Compound, Space group, Case, Functional, Remark, Result
Mo((CH3)3CN)2(C2H5)Cl adsorbed on Mo(110), -, -, rev-vdW-DF2, "this method missed its lab check; a bond is so stretched that an adsorbate may be little more than its pieces; some starts fell apart, so it may be short-lived", "formation energy (against Mo(s), CH4(g), NH3(g), HCl(g) and H2(g)) 2.66 eV"
(02-21) trigonal intermetallic Ni2Al3 surface, P-3m1, "outer planes as cut: Ni/Ni/Al/Al2 at depths of 0.0/0.1/0.8/0.9 Å, axes: 4.0 × 4.0 × 4.9 Å", r²SCAN+rVV10//rev-vdW-DF2, not checked against measurements, surface energy (at mid-range chemical potentials) 2.9 J/m²
"m-Hf0.5Zr0.5O2 (100) slab in vacuum (P21/c, 6 cation layers)", -, "Hf and Zr occupying alternate planes, +3% equibiaxial strain, adsorbate-free", r²SCAN+rVV10, not checked against measurements, "effective coordination number in cation layer 1 (counted from the surface, mean of both faces) 4.9; effective coordination number in cation layer 2 (counted from the surface, mean of both faces) 6.5; effective coordination number in cation layer 3 (counted from the surface, mean of both faces) 6.6"
polar orthorhombic Hf0.5Zr0.5O2 (space group Pca2_1) with 6.25% of the cations replaced by Sc and 6.25% by Ta, -, "zero external stress, single Hf14Zr14Sc2Ta2O64 SQS cell, concerted ferroelectric switching by O migration across the cation layers via Pbcm", LDA, the same calculation in r2SCAN+rVV10 missed its lab check; real films switch at far lower fields, intrinsic coercive field from the path's steepest slope (forward) 16.5 MV/cm; intrinsic coercive field from the path's steepest slope (backward) 16.6 MV/cm